Simulation summary

Compound	Space group	Case	Functional	Calculated Eg [eV]
(110)-oriented MnCo4Al5 surface	P4/mmm	8.0 Å film	HISS	0.00